{"compound": "beta-PrZnPO", "space_group": "R-3m", "system": "holes", "method": "HSE", "highest power factor over relaxation time (300 K) [×10¹⁰ W/(m K² s)]": 11, "highest power factor over relaxation time (600 K) [×10¹⁰ W/(m K² s)]": 21, "highest power factor over relaxation time (900 K) [×10¹⁰ W/(m K² s)]": 31}
{"compound": "In2Se5", "space_group": "Cc", "system": "free holes", "method": "HSE06 + spin-orbit coupling", "highest power factor over relaxation time (300 K) [×10¹⁰ W/(m K² s)]": 8.2, "highest power factor over relaxation time (600 K) [×10¹⁰ W/(m K² s)]": 15, "highest power factor over relaxation time (900 K) [×10¹⁰ W/(m K² s)]": 18}